Calculated properties

YPbPI2 (P-6m2) was studied in PET-OMAD-S+D3(BJ) (machine-learned potential), where its V/N equals 38.9 A^3/atom.
Within PET-MAD-S 1.6 (machine-learned potential), wurtzite AlN (P63mc) is found to have a bulk modulus B of 193 GPa. Experimentally, it has a bulk modulus of 208 GPa (wurtzite).